DFT results

As4 Cl4 O4 (space group I$\bar{4}$) by r2SCAN+rVV10 => V/N 23.9 Å^3/atom
HgPb2 (space group I4/mmm) by r2SCAN meta-GGA => V/N 28.9 Å^3/atom
CsHgCl (cesium mercury chloride) (space group P4/nmm) by HSE06 hybrid DFT => V/N 42.6 Å^3/atom
Ho2MgTiO6 (space group P21/m) by r2SCAN meta-GGA => V/N 11.2 Å^3/atom